Calculated properties

| crystal | symmetry | system | theory | remark | result | measured |
|---|---|---|---|---|---|---|
| celestite (SrSO$_{4}$) | - | F incorporated on the O sublattice, Wyckoff 4c, x = 0.2, y = 0.25, z = 0.54 | HSE06 | - | (+/-) level relative to the valence band maximum 3.56 eV; (+/-) level's depth below the conduction band minimum 4.53 eV | - |
| K$_{6}$Na$_{3}$GaSb$_{4}$ (potassium sodium gallium antimonide) | P6$_{3}$/mmc | O incorporated on the Sb sublattice, 6h site at (0.48, 0.96, 0.25), under the most favorable growth conditions for the defect | r2SCAN+rVV10 with HSE06 band edges | - | defect formation energy at the valence band maximum (q = +1) 0.97 eV | - |
| Ba$_{2}$BO$_{3}$Br | P$\bar{3}$m1 | N incorporated on the O sublattice | r2SCAN with HSE06 band edges | - | 300 K emission peak width (FWHM) for capture of a VBM hole by the -1 charge state 0.69 eV | - |
| SmK$_{2}$P$_{2}$S$_{7}$ | C2 | (001) slab, terminated by K over S, from the bulk band edges | HSE06 | 4f levels left out | electron affinity 2.12 eV | - |
| K2UO4 | I4/mmm | Sr on K's site | r2SCAN with HSE06 band edges | - | ZPL position for hole capture by a center of charge 0 2.79 eV; reorganization energy for hole capture by the q = 0 defect 0.35 eV; luminescence peak if a centre of charge 0 captures a hole radiatively 2.44 eV; 300 K emission peak width (FWHM) for capture of a VBM hole by the 0 charge state 0.32 eV | - |
| B1 ScAs | - | - | r2SCAN | - | E$_{f}$ -1.59 eV per atom | formation enthalpy -65.2 kcal/mol (NaCl structure) |
| Tl3BSe3 | P21/m | B on Se's site, site 4f at 0.25 0.58 0.17 | r2SCAN+rVV10 with HSE06 band edges | From another starting structure this defect rearranged the whole cell, so a lower form exists, its energies are upper limits, and its levels may be wrong | ZPL (e⁻ capture at q = +1) 0.65 eV; relaxation energy for electron capture in charge state +1 0.35 eV; average phonon energy for electron capture in charge state +1 49 meV; classical barrier height E$_{b}$ for radiationless electron capture at defect charge +1 0.06 eV | - |
| 4H-SiC | - | interstitial Cl, under the most favorable growth conditions for the defect | r2SCAN with HSE06 band edges | - | defect formation energy at the valence band maximum (q = +1) 8.34 eV; defect formation energy at the valence band maximum (q = 0) 11.09 eV | - |
| terbium cobalt boride TbCo3B2 | P6/mmm | (0001) slab, a half layer of Co termination above TbB2 | r2SCAN | - | work function Φ 3.94 eV | - |
| double perovskite ReFeSr$_{2}$O$_{6}$ | I4/m | (101) slab, terminated by half a layer of Fe over O | r2SCAN | - | specific surface energy 1.09 J m-2 | - |
| BiSnSbO6 | P-31c | Sn on Bi's site | r2SCAN with HSE06 band edges | further charges may be stable | 300 K emission peak width (FWHM) for capture of a VBM hole by the -1 charge state 0.56 eV | - |
| rhombohedral BiBaO$_{3}$ | R$\bar{3}$ | (0001) slab, terminated by half a layer of Bi over BaO$_{3}$, from the bulk band edges | HSE06 | - | ionization potential 3.68 eV | - |
| NiSi$_{64}$ (nickel silicide) | P$\bar{4}$3m | (110) slab, terminated by 16 Si over 16 Si and 16 Si, from the bulk band edges | r2SCAN | - | electron affinity 4.75 eV | - |
| Er$_{3}$FeSi$_{3}$ (erbium iron silicide) | C2/m | (010) slab, terminated by Er$_{3}$FeSi$_{3}$ over Er$_{3}$FeSi$_{3}$ | r2SCAN | - | work function Φ 3.77 eV | - |
| 1T-SnSe$_{2}$ | P$\bar{3}$m1 | native Sn interstitial, under the most favorable growth conditions for the defect | r2SCAN+rVV10 with HSE06 band edges | further charges may be stable | defect formation energy at the valence band maximum (q = +4) -2.12 eV; defect formation energy at the valence band maximum (q = +3) -1.59 eV; defect formation energy at the valence band maximum (q = +2) -1.08 eV; defect formation energy at the valence band maximum (q = +1) 0.14 eV; defect formation energy at the valence band maximum (q = 0) 1.42 eV | - |
| Cd2ZnTe2Se | Cmc21 | (310) surface, ending in CdTe over CdZnTeSe | r2SCAN+rVV10 | - | Cd surface-atom displacement along the outward normal, referenced to the slab center -0.67 Å; Te surface-atom displacement along the outward normal, referenced to the slab center 0.26 Å | - |
| Na$_{2}$ZnS$_{2}$ (sodium zinc sulfide) | Ibam | (101) slab, terminated by Na over S | r2SCAN | - | Na surface-atom displacement along the outward normal, referenced to the slab center -0.27 Å | - |
| Mg$_{2}$SiSe$_{4}$ | Pnma | (011) slab, terminated by half a layer of MgSe$_{2}$ over Mg, from the bulk band edges | HSE06 | - | ionization potential 6.60 eV | - |
| AgAuCl$_{4}$ (silver gold chloride) | C2/c | Pr incorporated on the Ag sublattice | r2SCAN+rVV10 with HSE06 band edges | 4f levels left out | (2+/+) level relative to the valence band maximum 0.83 eV; (2+/+) level's depth below the conduction band minimum 0.94 eV; (+/0) level relative to the valence band maximum 1.52 eV; (+/0) level's depth below the conduction band minimum 0.25 eV | - |
| Ni7Ge4 | Imm2 | (100) surface, ending in Ni7Ge4 over Ni7Ge4 | r2SCAN | - | isotropic surface stress f (tensile positive) 3.4 N/m | - |
| NbRuP (niobium ruthenium phosphide) | Pnma | Cu at infinite dilution | r2SCAN | it replaces Ru; with a chemical potential of -0.57 eV for the replaced atom | enthalpy of solution from the pure element 0.77 eV | - |
| Mg2B24C | P-4n2 | (001) surface, ending in half a plane of B over Mg, from the bulk band edges | HSE06 | - | ionization potential 5.48 eV | - |
| HgCdTe$_{2}$ (mercury cadmium telluride) | R3m | (11$\bar{2}$0) slab, terminated by HgCdTe$_{2}$ over HgCdTe$_{2}$ | r2SCAN+rVV10 | - | specific surface energy 0.31 J m-2 | - |
| Hg2GeO4 | Fddd | Ge on Hg's site | r2SCAN+rVV10 with HSE06 band edges | further charges may be stable | (2+/+) level relative to the valence band maximum 2.11 eV; (2+/+) level's depth below the conduction band minimum 0.18 eV; (+/0) level's depth below the conduction band minimum 0.04 eV | - |
| barium nickel oxide BaNiO2 | Cmcm | substitutional Cl impurity at the O site (Cl(O)) | r2SCAN with HSE06 band edges | - | (+/0) level relative to the valence band maximum 1.29 eV; (+/0) level's depth below the conduction band minimum 1.39 eV; (0/-) level relative to the valence band maximum 2.02 eV; (0/-) level's depth below the conduction band minimum 0.66 eV | - |
| orthorhombic YF$_{3}$ | Pnma | F vacancy defect, Wyckoff position 8d at (0.17, 0.56, 0.88), chemical potential limit that minimizes the defect formation energy | r2SCAN with HSE06 band edges | further charges may be stable | formation energy (E$_{F}$ = E$_{g}$/2) -1.33 eV | - |
| wurtzite GaSb | P63mc | N on Sb's site, in the growth that favours it most | r2SCAN+rVV10 with HSE06 band edges | - | formation energy (E$_{F}$ = E$_{g}$/2) 2.45 eV | - |
| ZnP4O11 | P-1 | (010) surface, ending in half a plane of O over O, half a plane of O and P2O2, from the bulk band edges | HSE06 | - | electron affinity 3.96 eV | - |
| BaFeF$_{4}$ (barium iron fluoride) | Cmc2$_{1}$ | (110) slab, terminated by F over Ba, from the bulk band edges | HSE06 | - | electron affinity -0.04 eV | - |
| B4 ZnO | - | complex of Ga incorporated on the Zn sublattice and S incorporated on the O sublattice | r2SCAN | - | relative energy of the most stable configuration found at 3.23 Å separation (q = +1, closest pair set to zero) -0.11 eV; relative energy of the most stable configuration found at 3.79 Å separation (q = +1, closest pair set to zero) -0.19 eV; relative energy of the most stable configuration found at 4.57 Å separation (q = +1, closest pair set to zero) -0.21 eV | - |
| HoCo2Si2 | I4/mmm | (001) surface, ending in Ho over Si | r2SCAN | - | work function Φ 2.93 eV | - |
| K$_{2}$SnN$_{6}$H$_{12}$ | R$\bar{3}$ | hole self-trapping | r2SCAN | - | energy gain of the trapped state over the delocalized state 0.64 eV; trap level above the valence band edge 1.71 eV; strain energy of the distorted lattice 1.07 eV; hopping energy barrier E$_{hop}$ 0.24 eV | - |